Computed values

Task: estimate the transition-state theory on optB88-vdW//r2SCAN+rVV10 result for the reaction [C2H3O2]* + AlMe2(OiPr) → Me* + [C2H3O2]AlMe(OiPr)* (AlMe2(OiPr) = isopropoxodimethylaluminium) at a full inhibitor layer of acetic acid (bound by AcOH → C2H3O2* + ½ H2; 7.6 per nm²), less one molecule per cell, on pristine Ru(0001) (surface cell area 1.57 nm², p = 10 Pa) (remark: not checked against measurements; with estimated vibrations).
Answer: Arrhenius activation energy referenced to the adsorbed state at 250 °C 0.46 eV, log10 of the surface reaction rate constant relative to the adsorbed state, k in s⁻¹, T = 250 °C 8.6, base-10 logarithm of the reverse rate coefficient in s⁻¹ at 250 °C 0.3 and log10 of the one-way (forward) rate per site in s⁻¹ at 250 °C, with no reverse reaction 2.4

Task: estimate the transition-state theory on r2SCAN+rVV10 result for the reaction MoCl5 → MoCl4* + Cl* at a full inhibitor layer of 3-hexyne (bound by hexyne → C6H9* + ½ H2; 3.3 per nm²) on bare Mo(110) (1.54 nm² cell, gas at 10 Pa) (remark: not checked against measurements; each molecule is taken to wait as the bound ion; from a constrained structure, not a true saddle; the adsorbed precursor is ionized, so this holds only at about one per cell; the top may be a constrained point on the way into the layer; with estimated vibrations).
Answer: Arrhenius activation energy referenced to the adsorbed state at 400 °C 0.50 eV, lg(A/s⁻¹) for the forward reaction of the adsorbed reactant, T = 400 °C 12.2, log10 of the surface reaction rate constant relative to the adsorbed state, k in s⁻¹, T = 400 °C 8.4 and log10 of the one-way (forward) rate per site in s⁻¹ at 400 °C, with no reverse reaction 4.1

Q: What does transition-state theory on HSE06-D3(BJ)//r2SCAN+rVV10 give for the reaction C4H12NOSi* + H2 → C4H13NOSi + H* at a full inhibitor layer of bis(dimethylamino)dimethylsilane (bound by SiMe2(NMe2)2 + H* → SiC4H12N* + C2H7N; 1.4 per nm²) on Cu2O(100) with a bridging OH density of 5.6 nm⁻², as a model of the native oxide on Cu (surface cell area 1.43 nm², p = 10 Pa) (remark: r2SCAN+rVV10 missed its lab check on layers' densities and losses)?
A: The Arrhenius activation energy referenced to the adsorbed state at 250 °C is 0.93 eV, the log10 of the surface reaction rate constant relative to the adsorbed state, k in s⁻¹, T = 250 °C is 1.9, the base-10 logarithm of the reverse rate coefficient in s⁻¹ at 250 °C is 12.1 and the lg of the reactive collision probability at the surface at 250 °C is -11.9.

Q: What does transition-state theory on HSE06-D3(BJ)//r2SCAN+rVV10 give for the reaction BuSH → SBu* + H* (by S-H scission; BuSH = butanethiol) on Ge(100) (2×1) reconstructed surface with every dimer atom capped by one H (surface cell area 1.28 nm², p = 10 Pa) (remark: r2SCAN+rVV10 missed its lab check on sticking probabilities)?
A: The Arrhenius activation energy referenced to the adsorbed state at 250 °C is 1.37 eV, the log10 of the surface reaction rate constant relative to the adsorbed state, k in s⁻¹, T = 250 °C is -1.0, the base-10 logarithm of the reverse rate coefficient in s⁻¹ at 250 °C is -0.3 and the log10 of the one-way (forward) rate per site in s⁻¹ at 250 °C, with no reverse reaction is -9.2.